DFT results

Within r²SCAN+rVV10, the (113) surface of ZrNbFe2Co2AlSn [P-4m2] is found to have a surface energy γ of 2.31 J m-2.
The (10-11) face of Nb13B2N5 [No. 143] was studied in DFT (r2SCAN), where its surface energy γ equals 2.86 J m-2.
The (2-1-14) face of NaFeAlH6 [No. 149] (spin polarization neglected) was studied in DFT (r2SCAN) (remark: may be polar), where its surface energy γ equals 0.71 J m-2.
Within DFT (r2SCAN), the (20-23) face of Co2BeB [No. 187] is found to have a surface energy γ of 2.19 J m-2.